Simulation summary

Re_Be in wurtzite BeO (#186) was studied in DD-RSH-CAM (remark: spin-orbit coupling matters here, and is left out; less sure for a partly filled d or f shell; a charge may not be stable; the host's gap may be too wide), where its charge-state transition level (2-/-) referenced to the VBM equals 9.23 eV, its charge-state transition level (2-/-) under the CBM equals 2.43 eV, its charge-state transition level (3-/2-) referenced to the VBM equals 9.30 eV and its charge-state transition level (3-/2-) under the CBM equals 2.36 eV. Within DD-r²SCAN, O_i in wurtzite AlN (#186) (net spin 1 μB at charge -1 and 0 μB at charge -2, in a metastable form at charge -1) (remark: one charge is never the lowest (negative U)) is found to have a charge-state transition level (2-/-) referenced to the VBM of 2.89 eV and a charge-state transition level (2-/-) under the CBM of 3.75 eV. Within G0W0@r²SCAN + r²SCAN+rVV10 relaxation energies, Ta_Bi in α-Bi2Te3 (remark: spin-orbit coupling matters here, and is left out; less sure for a partly filled d or f shell; a charge may not be stable; not converged with the cell's size; not checked against measurements) is found to have a charge-state transition level (+/2+) referenced to the VBM of 0.70 eV. Within r²SCAN+rVV10 with HSE06 band edges + a hydrogenic model with r²SCAN's band mass, Bi on Pb's site in galena (PbS) (Fm-3m) (remark: spin-orbit coupling matters here, and is left out; this method missed its lab check) is found to have a charge-state transition level (0/+) referenced to the VBM of 0.80 eV and a charge-state transition level (0/+) under the CBM of 0.00 eV. Al_i in amorphous GeSe2 (mean over cells' lowest sites) was studied in PBEsol on r²SCAN geometries (remark: not checked against measurements; a learned potential made the glass; the guest binds to a flaw of the glass in some cells; a charge between them is left out, as it didn't stay on the guest; inside a band), where its charge-state transition level (+/3+) referenced to the VBM equals -0.47 eV. Within r²SCAN with HSE06 band edges, Mn on Ga's site in Ga3AlP4 (P-43m) (an ordered alloy) (remark: less sure for a partly filled d or f shell; this method missed its lab check) is found to have a charge-state transition level (0/+) referenced to the VBM of 0.24 eV, a charge-state transition level (0/+) under the CBM of 2.04 eV, a charge-state transition level (-/0) referenced to the VBM of 0.67 eV and a charge-state transition level (-/0) under the CBM of 1.61 eV. Within r²SCAN with HSE06 band edges, Pt_i in cubic BAs (#216) (remark: a lower state may be missing; spin-orbit coupling matters here, and is left out; less sure for a partly filled d or f shell; a charge may not be stable) is found to have a charge-state transition level (+/2+) referenced to the VBM of 0.01 eV and a charge-state transition level (+/2+) under the CBM of 1.82 eV. Al_Pb in orthorhombic ZrPbO3 (on the 4h site with 8 O neighbours at a mean 2.73 Å) was studied in r²SCAN with HSE06 band edges (remark: the host's gap is unsure; the carriers probably lie mostly on the host's atoms; this method missed its lab check), where its charge-state transition level (-/+) referenced to the VBM equals 3.33 eV and its charge-state transition level (-/+) under the CBM equals 0.52 eV.